Simulation summary

compound  system  theory  remark  result
Al(N(CH3)2)2 adsorbed on Al/Cu-terminated η2-CuAl(001) (axes b < c < a)  -  rev-vdW-DF2  -  ΔWF on adsorption, 1.23 nm² per adsorbate -0.83 eV; highest unscaled harmonic adsorbate frequency ω_max 2997 1/cm
Ta(CH3O)3 adsorbed on Al-terminated Al3Ta(110) precovered with 10.8 O per nm²  slab cell with a surface area of 1.4 nm²  rev-vdW-DF2  the surface itself rearranges; the layer rearranges into a lower form than its reference  Δφ on adsorption -1.33 eV; highest unscaled harmonic adsorbate frequency ω_max 3037 1/cm
AlH3(N(CH3)3) adsorbed on Al-terminated Al3Ti(110) precovered with 7.1 CH3 per nm²  slab cell with a surface area of 1.4 nm²  rev-vdW-DF2  an adsorbed state may be short-lived; the layer has a lower arrangement that the search missed; the search may have missed a lower arrangement of the layer; the layer is metastable  Δφ on adsorption -0.83 eV; highest unscaled harmonic adsorbate frequency ω_max 3103 1/cm
Ni(CH2CHCH2)Cp adsorbed on Al/Ni-terminated NiAl(110) precovered with 12.8 Al per nm²  0.94 nm² cell  rev-vdW-DF2  -  Δφ on adsorption -0.33 eV